AuCrO4 in P-1, temperature: 300, mass of: Au, mass: 63.5; Boltzmann equation in r2SCAN+U, with Au's mass set to 63.5; mean fractional linewidth ⟨Γ/ω⟩ at T = 300 K from the phonon BTE (r2SCAN+U, one element assigned a different mass) 1.51 %; coherence fraction κ_C/κ_L at 300 K (r2SCAN+U, BTE, one element's mass changed) 2.84 %; relative contribution of four-phonon processes to the scattering of heat-carrying modes at 300 K, from the r²SCAN+U Boltzmann transport equation with the atomic mass of one element modified 4.8 %; mean free path above which phonons carry half of the heat at 300 K (Boltzmann transport equation, r²SCAN+U, altered mass for one element) 47.0 nm
monoclinic Ni₂Mn₃O₈ in C2/m, temperature: 300, mass of: Ni, mass: 300.0; Boltzmann equation in r2SCAN+U, with Ni's mass set to 300; mean fractional linewidth ⟨Γ/ω⟩ at T = 300 K from the phonon BTE (r2SCAN+U, one element assigned a different mass) 0.84 %; coherence fraction κ_C/κ_L at 300 K (r2SCAN+U, BTE, one element's mass changed) 1.35 %; relative contribution of four-phonon processes to the scattering of heat-carrying modes at 300 K, from the r²SCAN+U Boltzmann transport equation with the atomic mass of one element modified 3.6 %; mean free path above which phonons carry half of the heat at 300 K (Boltzmann transport equation, r²SCAN+U, altered mass for one element) 175.3 nm
tondiite Cu₃Mg(OH)₆Cl₂, temperature: 300, grain: 50, mass of: Cl, mass: 137.3; Boltzmann equation in r2SCAN+U, with Cl's mass set to 137.3; mean fractional linewidth ⟨Γ/ω⟩ at T = 300 K from the phonon BTE (r2SCAN+U, one element assigned a different mass) 3.37 %; coherence fraction κ_C/κ_L at 300 K (r2SCAN+U, BTE, one element's mass changed) 7.80 %; relative contribution of four-phonon processes to the scattering of heat-carrying modes at 300 K, from the r²SCAN+U Boltzmann transport equation with the atomic mass of one element modified 12.3 %; mean free path above which phonons carry half of the heat at 300 K (Boltzmann transport equation, r²SCAN+U, altered mass for one element) 20.0 nm
monoclinic FeIrBr₆ in C2, temperature: 300, mass of: Ir, mass: 117.0; Boltzmann equation in r2SCAN+U+rVV10, with Ir's mass set to 117; mean fractional linewidth ⟨Γ/ω⟩ at T = 300 K from the phonon BTE (r2SCAN+U, one element assigned a different mass) 1.28 %; coherence fraction κ_C/κ_L at 300 K (r2SCAN+U, BTE, one element's mass changed) 1.84 %; relative contribution of four-phonon processes to the scattering of heat-carrying modes at 300 K, from the r²SCAN+U Boltzmann transport equation with the atomic mass of one element modified 8.6 %; mean free path above which phonons carry half of the heat at 300 K (Boltzmann transport equation, r²SCAN+U, altered mass for one element) 29.7 nm
triclinic Cu₂Ta₂O₇ in P1̄, temperature: 300, grain: 50, mass of: Ta, mass: 92.9; Boltzmann equation in r2SCAN+U, with Ta's mass set to 92.9; mean fractional linewidth ⟨Γ/ω⟩ at T = 300 K from the phonon BTE (r2SCAN+U, one element assigned a different mass) 3.53 %; coherence fraction κ_C/κ_L at 300 K (r2SCAN+U, BTE, one element's mass changed) 25.09 %; relative contribution of four-phonon processes to the scattering of heat-carrying modes at 300 K, from the r²SCAN+U Boltzmann transport equation with the atomic mass of one element modified 19.2 %; mean free path above which phonons carry half of the heat at 300 K (Boltzmann transport equation, r²SCAN+U, altered mass for one element) 10.4 nm
orthorhombic BaFe₂O₄ in Cmc2₁, temperature: 300, grain: 50, mass of: Ba, mass: 55.9; Boltzmann equation in r2SCAN+U, with Ba's mass set to 55.9; mean fractional linewidth ⟨Γ/ω⟩ at T = 300 K from the phonon BTE (r2SCAN+U, one element assigned a different mass) 2.34 %; coherence fraction κ_C/κ_L at 300 K (r2SCAN+U, BTE, one element's mass changed) 17.28 %; relative contribution of four-phonon processes to the scattering of heat-carrying modes at 300 K, from the r²SCAN+U Boltzmann transport equation with the atomic mass of one element modified 9.8 %; mean free path above which phonons carry half of the heat at 300 K (Boltzmann transport equation, r²SCAN+U, altered mass for one element) 28.9 nm
tetragonal RaCaCu₂O₄ in P4/mmm, temperature: 300, grain: 50, mass of: Ca, mass: 87.6; Boltzmann equation in r2SCAN+U, with Ca's mass set to 87.6; mean fractional linewidth ⟨Γ/ω⟩ at T = 300 K from the phonon BTE (r2SCAN+U, one element assigned a different mass) 3.49 %; coherence fraction κ_C/κ_L at 300 K (r2SCAN+U, BTE, one element's mass changed) 6.49 %; relative contribution of four-phonon processes to the scattering of heat-carrying modes at 300 K, from the r²SCAN+U Boltzmann transport equation with the atomic mass of one element modified 7.6 %; mean free path above which phonons carry half of the heat at 300 K (Boltzmann transport equation, r²SCAN+U, altered mass for one element) 7.6 nm
cubic LaCu₃Cr₄O₁₂ in Im3̄, temperature: 300, grain: 50, mass of: La, mass: 300.0; Boltzmann equation in r2SCAN+U, with La's mass set to 300; mean fractional linewidth ⟨Γ/ω⟩ at T = 300 K from the phonon BTE (r2SCAN+U, one element assigned a different mass) 0.60 %; relative contribution of four-phonon processes to the scattering of heat-carrying modes at 300 K, from the r²SCAN+U Boltzmann transport equation with the atomic mass of one element modified 2.1 %
MnAl2O4 spinel in Fd-3m, temperature: 300, mass of: Mn, mass: 24.3; Boltzmann equation in r2SCAN+U, with Mn's mass set to 24.3; mean fractional linewidth ⟨Γ/ω⟩ at T = 300 K from the phonon BTE (r2SCAN+U, one element assigned a different mass) 1.10 %; coherence fraction κ_C/κ_L at 300 K (r2SCAN+U, BTE, one element's mass changed) 4.00 %; relative contribution of four-phonon processes to the scattering of heat-carrying modes at 300 K, from the r²SCAN+U Boltzmann transport equation with the atomic mass of one element modified 3.0 %; mean free path above which phonons carry half of the heat at 300 K (Boltzmann transport equation, r²SCAN+U, altered mass for one element) 51.6 nm
CrVO4-type VPO₄, temperature: 300, mass of: V, mass: 300.0; Boltzmann equation in r2SCAN+U, with V's mass set to 300; mean fractional linewidth ⟨Γ/ω⟩ at T = 300 K from the phonon BTE (r2SCAN+U, one element assigned a different mass) 1.08 %; coherence fraction κ_C/κ_L at 300 K (r2SCAN+U, BTE, one element's mass changed) 0.75 %; relative contribution of four-phonon processes to the scattering of heat-carrying modes at 300 K, from the r²SCAN+U Boltzmann transport equation with the atomic mass of one element modified 4.6 %; mean free path above which phonons carry half of the heat at 300 K (Boltzmann transport equation, r²SCAN+U, altered mass for one element) 170.2 nm
orthorhombic Gd₃YV₄O₁₆ in C222, temperature: 300, grain: 20, mass of: Y, mass: 157.2; Boltzmann equation in r2SCAN+U, with Y's mass set to 157.2; mean fractional linewidth ⟨Γ/ω⟩ at T = 300 K from the phonon BTE (r2SCAN+U, one element assigned a different mass) 2.19 %; coherence fraction κ_C/κ_L at 300 K (r2SCAN+U, BTE, one element's mass changed) 8.52 %; relative contribution of four-phonon processes to the scattering of heat-carrying modes at 300 K, from the r²SCAN+U Boltzmann transport equation with the atomic mass of one element modified 6.3 %; mean free path above which phonons carry half of the heat at 300 K (Boltzmann transport equation, r²SCAN+U, altered mass for one element) 37.3 nm
orthorhombic Gd₂TiO₅, temperature: 300, mass of: Gd, mass: 56.5; Boltzmann equation in r2SCAN+U, with Gd's mass set to 56.5; mean fractional linewidth ⟨Γ/ω⟩ at T = 300 K from the phonon BTE (r2SCAN+U, one element assigned a different mass) 1.73 %; coherence fraction κ_C/κ_L at 300 K (r2SCAN+U, BTE, one element's mass changed) 7.82 %; relative contribution of four-phonon processes to the scattering of heat-carrying modes at 300 K, from the r²SCAN+U Boltzmann transport equation with the atomic mass of one element modified 3.2 %; mean free path above which phonons carry half of the heat at 300 K (Boltzmann transport equation, r²SCAN+U, altered mass for one element) 46.3 nm
orthorhombic LaMoO₃ in Pnma, temperature: 300, grain: 20, mass of: La, mass: 88.9; Boltzmann equation in r2SCAN+U+rVV10, with La's mass set to 88.9; mean fractional linewidth ⟨Γ/ω⟩ at T = 300 K from the phonon BTE (r2SCAN+U, one element assigned a different mass) 1.90 %; coherence fraction κ_C/κ_L at 300 K (r2SCAN+U, BTE, one element's mass changed) 7.00 %; relative contribution of four-phonon processes to the scattering of heat-carrying modes at 300 K, from the r²SCAN+U Boltzmann transport equation with the atomic mass of one element modified 8.0 %; mean free path above which phonons carry half of the heat at 300 K (Boltzmann transport equation, r²SCAN+U, altered mass for one element) 31.4 nm
monoclinic Gd₂MoO₆ in C2/c, temperature: 300, grain: 50, mass of: Gd, mass: 45.0; Boltzmann equation in r2SCAN+U, with Gd's mass set to 45; mean fractional linewidth ⟨Γ/ω⟩ at T = 300 K from the phonon BTE (r2SCAN+U, one element assigned a different mass) 2.30 %; coherence fraction κ_C/κ_L at 300 K (r2SCAN+U, BTE, one element's mass changed) 23.00 %; relative contribution of four-phonon processes to the scattering of heat-carrying modes at 300 K, from the r²SCAN+U Boltzmann transport equation with the atomic mass of one element modified 5.0 %; mean free path above which phonons carry half of the heat at 300 K (Boltzmann transport equation, r²SCAN+U, altered mass for one element) 18.4 nm
MgNi4O8 in R-3m, temperature: 300, mass of: Mg, mass: 87.6; Boltzmann equation in r2SCAN+U, with Mg's mass set to 87.6; mean fractional linewidth ⟨Γ/ω⟩ at T = 300 K from the phonon BTE (r2SCAN+U, one element assigned a different mass) 0.73 %; coherence fraction κ_C/κ_L at 300 K (r2SCAN+U, BTE, one element's mass changed) 1.65 %; relative contribution of four-phonon processes to the scattering of heat-carrying modes at 300 K, from the r²SCAN+U Boltzmann transport equation with the atomic mass of one element modified 3.8 %; mean free path above which phonons carry half of the heat at 300 K (Boltzmann transport equation, r²SCAN+U, altered mass for one element) 48.1 nm
orthorhombic ZnFe₂O₄ in Imma, temperature: 300, grain: 50, mass of: Zn, mass: 24.0; Boltzmann equation in r2SCAN+U, with Zn's mass set to 24; mean fractional linewidth ⟨Γ/ω⟩ at T = 300 K from the phonon BTE (r2SCAN+U, one element assigned a different mass) 2.01 %; coherence fraction κ_C/κ_L at 300 K (r2SCAN+U, BTE, one element's mass changed) 3.82 %; relative contribution of four-phonon processes to the scattering of heat-carrying modes at 300 K, from the r²SCAN+U Boltzmann transport equation with the atomic mass of one element modified 5.4 %; mean free path above which phonons carry half of the heat at 300 K (Boltzmann transport equation, r²SCAN+U, altered mass for one element) 104.1 nm
tetragonal Ga₂VO₄ in P4₁22, temperature: 300, grain: 50, mass of: Ga, mass: 27.0; Boltzmann equation in r2SCAN+U, with Ga's mass set to 27; mean fractional linewidth ⟨Γ/ω⟩ at T = 300 K from the phonon BTE (r2SCAN+U, one element assigned a different mass) 0.61 %; coherence fraction κ_C/κ_L at 300 K (r2SCAN+U, BTE, one element's mass changed) 2.04 %; relative contribution of four-phonon processes to the scattering of heat-carrying modes at 300 K, from the r²SCAN+U Boltzmann transport equation with the atomic mass of one element modified 2.1 %; mean free path above which phonons carry half of the heat at 300 K (Boltzmann transport equation, r²SCAN+U, altered mass for one element) 145.2 nm
inverse spinel NiFe₂O₄ in Imma, temperature: 300, mass of: Ni, mass: 184.0; Boltzmann equation in r2SCAN+U, with Ni's mass set to 184; mean fractional linewidth ⟨Γ/ω⟩ at T = 300 K from the phonon BTE (r2SCAN+U, one element assigned a different mass) 1.36 %; coherence fraction κ_C/κ_L at 300 K (r2SCAN+U, BTE, one element's mass changed) 1.67 %; relative contribution of four-phonon processes to the scattering of heat-carrying modes at 300 K, from the r²SCAN+U Boltzmann transport equation with the atomic mass of one element modified 4.3 %; mean free path above which phonons carry half of the heat at 300 K (Boltzmann transport equation, r²SCAN+U, altered mass for one element) 246.3 nm
monoclinic Cd₂Mn₃O₈ in C2/m, temperature: 300, mass of: Cd, mass: 300.0; Boltzmann equation in r2SCAN+U, with Cd's mass set to 300; mean fractional linewidth ⟨Γ/ω⟩ at T = 300 K from the phonon BTE (r2SCAN+U, one element assigned a different mass) 1.10 %; coherence fraction κ_C/κ_L at 300 K (r2SCAN+U, BTE, one element's mass changed) 3.00 %; relative contribution of four-phonon processes to the scattering of heat-carrying modes at 300 K, from the r²SCAN+U Boltzmann transport equation with the atomic mass of one element modified 5.0 %; mean free path above which phonons carry half of the heat at 300 K (Boltzmann transport equation, r²SCAN+U, altered mass for one element) 74.4 nm
cubic MgCr₂O₄ in Fd3̄m, temperature: 300, mass of: Mg, mass: 54.9; Boltzmann equation in r2SCAN+U, with Mg's mass set to 54.9; mean fractional linewidth ⟨Γ/ω⟩ at T = 300 K from the phonon BTE (r2SCAN+U, one element assigned a different mass) 0.50 %; coherence fraction κ_C/κ_L at 300 K (r2SCAN+U, BTE, one element's mass changed) 1.00 %; relative contribution of four-phonon processes to the scattering of heat-carrying modes at 300 K, from the r²SCAN+U Boltzmann transport equation with the atomic mass of one element modified 4.0 %; mean free path above which phonons carry half of the heat at 300 K (Boltzmann transport equation, r²SCAN+U, altered mass for one element) 223.8 nm
3R-CuCrO₂, temperature: 300, mass of: O, mass: 27.0; Boltzmann equation in r2SCAN+U, with O's mass set to 27; mean fractional linewidth ⟨Γ/ω⟩ at T = 300 K from the phonon BTE (r2SCAN+U, one element assigned a different mass) 0.90 %; coherence fraction κ_C/κ_L at 300 K (r2SCAN+U, BTE, one element's mass changed) 0.23 %; relative contribution of four-phonon processes to the scattering of heat-carrying modes at 300 K, from the r²SCAN+U Boltzmann transport equation with the atomic mass of one element modified 14.3 %; mean free path above which phonons carry half of the heat at 300 K (Boltzmann transport equation, r²SCAN+U, altered mass for one element) 57.7 nm
triclinic Sr₆LaMn(BO₃)₆ in P1̄, temperature: 300, mass of: La, mass: 88.9; Boltzmann equation in r2SCAN+U, with La's mass set to 88.9; mean fractional linewidth ⟨Γ/ω⟩ at T = 300 K from the phonon BTE (r2SCAN+U, one element assigned a different mass) 3.82 %; coherence fraction κ_C/κ_L at 300 K (r2SCAN+U, BTE, one element's mass changed) 32.77 %; relative contribution of four-phonon processes to the scattering of heat-carrying modes at 300 K, from the r²SCAN+U Boltzmann transport equation with the atomic mass of one element modified 13.8 %; mean free path above which phonons carry half of the heat at 300 K (Boltzmann transport equation, r²SCAN+U, altered mass for one element) 11.0 nm
tetragonal CdNi₂O₄ in I4₁/amd, temperature: 300, mass of: Cd, mass: 24.3; Boltzmann equation in r2SCAN+U, with Cd's mass set to 24.3; mean fractional linewidth ⟨Γ/ω⟩ at T = 300 K from the phonon BTE (r2SCAN+U, one element assigned a different mass) 1.57 %; coherence fraction κ_C/κ_L at 300 K (r2SCAN+U, BTE, one element's mass changed) 4.75 %; relative contribution of four-phonon processes to the scattering of heat-carrying modes at 300 K, from the r²SCAN+U Boltzmann transport equation with the atomic mass of one element modified 3.2 %; mean free path above which phonons carry half of the heat at 300 K (Boltzmann transport equation, r²SCAN+U, altered mass for one element) 34.3 nm